First-principles data

Crystal & Symmetry & Method & Remark & Result \\
\hline
Li2CuCl3 & I4/mmm & PBEsol & - & C$_{13}$ 34.76 GPa; C$_{33}$ 70.07 GPa; C$_{44}$ 21.14 GPa; Poisson's ratio (Hill) 0.313; longitudinal sound velocity v$_{l}$ (polycrystalline) 4.754 km/s; polycrystalline shear wave velocity 2.478 km/s \\
Al1 Ni2 Ta1 & P4/mmm & r2SCAN & - & C$_{13}$ 159.6 GPa; C$_{33}$ 288.5 GPa; C$_{44}$ 132.7 GPa; Poisson's ratio (Hill) 0.316; longitudinal sound velocity v$_{l}$ (polycrystalline) 5.451 km/s; polycrystalline shear wave velocity 2.826 km/s \\
Mn3 Pt5 & P4/mmm & r2SCAN & not the ground state & C$_{13}$ 163.0 GPa; C$_{33}$ 249.3 GPa; C$_{44}$ 90.82 GPa; highest spin magnetic moment among all atomic sites 4.130 μ_B; Poisson's ratio (Hill) 0.334; longitudinal sound velocity v$_{l}$ (polycrystalline) 4.302 km/s \\
MgSc2Se4 & I-4 & optPBE-vdW & - & C$_{13}$ 21.18 GPa; C$_{33}$ 33.43 GPa; C$_{44}$ 13.28 GPa; Poisson's ratio (Hill) 0.333; longitudinal sound velocity v$_{l}$ (polycrystalline) 3.288 km/s; polycrystalline shear wave velocity 1.645 km/s \\
Ba1 Cu2 Ir1 & R$\bar{3}$m & r2SCAN & - & C$_{13}$ 21.60 GPa; C$_{33}$ 116.9 GPa; C$_{44}$ 8.54 GPa; Poisson's ratio (Hill) 0.353 \\
Ag1 Cl6 Co1 Cs2 & P$\bar{3}$m1 & PBEsol & - & C$_{13}$ -0.19 GPa; C$_{33}$ 27.77 GPa; C$_{44}$ 1.95 GPa; Poisson's ratio (Hill) 0.274 \\
Nb3VSe8 & P-6m2 & r2SCAN+D3(BJ) & - & C$_{13}$ 13.47 GPa; C$_{33}$ 41.12 GPa; C$_{44}$ 12.97 GPa; highest spin magnetic moment among all atomic sites 1.211 μ_B; Poisson's ratio (Hill) 0.246 \\
Ir1 K1 Se2 & P$\bar{3}$m1 & PBEsol & - & C$_{13}$ 33.96 GPa; C$_{33}$ 84.59 GPa; C$_{44}$ 27.57 GPa; Poisson's ratio (Hill) 0.269; longitudinal sound velocity v$_{l}$ (polycrystalline) 3.911 km/s; polycrystalline shear wave velocity 2.200 km/s \\